DFT results

When WC-type CrC ((0001) biaxial strain, ε = -2%) is calculated with PBE, the cell volume per atom is 8.1 Å3/atom. We ran PBE on Li2GeTeO6 (space group R3) ((11-20)-plane biaxial strain: -1.5%, cell clamped out of plane) and found that its conduction-band effective mass is 0.56 m_e.